La2BeAl2O7 (space group P-421m)
functional: an estimate of Ce³⁺'s light (r2SCAN+U ΔSCF and a learned potential's force constants)
estimated Stokes shift for trivalent cerium: 0.24 eV
estimated PL linewidth of each Ce(III) doublet component at T = 300 K: 206 meV